Calculated properties

Formula	Space group	Case	Functional	Remark	Formation energy E$_{f}$ [eV]
Pb$_{2}$SnTiO$_{6}$	P4mm, no. 99	Li$_\text{i}^{0}$ defect, 30-atom host supercell, chemical potentials taken from the elemental phases	DFT-PBE	doubtful: it includes the strain energy of another functional's geometry	0.35
TiMo$_{3}$S$_{8}$	P$\bar{6}$m2, no. 187	S$_\text{i}^{0}$ defect, 36-atom host supercell, chemical potentials taken from the elemental phases	PET-OMAD-S (machine-learned potential)	doubtful: it includes the strain energy of another functional's geometry	1.79